First-principles data

According to transition-state theory on rev-vdW-DF2//r2SCAN+rVV10, the reaction O-AlEt2* + N2H4 → O-AlEt(NHNH2)* + C2H6 (co-reactant's ligand exchange; following O-H* + AlEt3 → O-AlEt2* + C2H6; the grafted Al is bonded to one O and one OH of the surface) on hydroxylated α-cristobalite SiO2(101) (single silanols, 4.9 OH/nm²) (A_cell = 1.63 nm²) (remark: r2SCAN+rVV10 missed its lab check on barriers) has a log10 k for the surface reaction of the adsorbed reactant (k in s⁻¹, 100 °C) of 4.3, a log10 k for the surface reaction of the adsorbed reactant (k in s⁻¹, 200 °C) of 6.0, a log10 k for the surface reaction of the adsorbed reactant (k in s⁻¹, 300 °C) of 7.1 and a log10 k for the surface reaction of the adsorbed reactant (k in s⁻¹, 400 °C) of 7.9. According to transition-state theory on RPBE//r2SCAN+rVV10, the etch step (*Ge)2(*GeH)Ge(NH2) + HCl(g) → (*Ge)2GeCl(NH2) + *GeH2 (HCl breaking the Ge-Ge dimer bond) on hydrogen-passivated Ge(100)-2×1 surface with one hydrogen atom on each dimer atom (A_cell = 1.28 nm²) (remark: r2SCAN+rVV10 missed its lab check on barriers; a higher saddle may lie on the way; a proton is already shared or passed in the adsorbed state) has a log₁₀ of the surface reaction rate constant k (s⁻¹) from the adsorbed state at 25 °C of -11.1 and a log₁₀ of the surface reaction rate constant k (s⁻¹) from the adsorbed state at 250 °C of -0.6. At the transition-state theory on HSE06-D3(BJ)//r2SCAN+rVV10 level, the etch step (*N)2SiF2 + HF(g) + HF(g) → (*N)SiF3 + *NH + HF(g) (HF breaking the Si-N back bond, with a second HF as the proton's relay; once the site has reacted with 1 HF) on β-phase Si3N4 (10-10) surface functionalized with NH2 at 4.5 groups/nm² and NH at 4.5 groups/nm² (A_cell = 1.32 nm²) (remark: r2SCAN+rVV10 missed its lab check on barriers; a higher saddle may lie on the way; a proton is already shared or passed in the adsorbed state) shows a log₁₀ of the surface reaction rate constant k (s⁻¹) from the adsorbed state at 25 °C of -24.2, a log₁₀ of the surface reaction rate constant k (s⁻¹) from the adsorbed state at 250 °C of -8.3 and a log₁₀ of the surface reaction rate constant k (s⁻¹) from the adsorbed state at 600 °C of 0.1.